Simulation summary

Compound; Symmetry; Theory; Result
GaAl3P2As2; Pmm2; DFT-HSE06; calculated band gap 2.15 eV
MoSi2C3; Imm2; DFT-r2SCAN; "calculated density 4.652 g/cm³; mean nearest-neighbour distance 1.903 Å; a-axis length 3.031 Å; cell parameter along the b axis 9.630 Å; unit-cell edge length c 4.603 Å; avg. NN distance at the Mo site (4 neighbors) 2.080 Å"
Sc2Te3; P21/m; DFT-PBEsol; "Voigt–Reuss–Hill shear modulus 21.04 GPa; Hill-averaged Young's modulus 52.50 GPa; polycrystalline Poisson's ratio ν (Hill average) 0.248; polycrystalline longitudinal sound velocity 3.393 km/s; S-wave velocity of the polycrystalline material 1.964 km/s; Debye temperature (elastic) 211.8 K"
Ga3AlSb3As; Cm; HISS; calculated band gap 1.22 eV